First-principles data

[optPBE-vdW] pyrochlore gadolinium zirconate: largest spin moment on one atom = 6.761 μB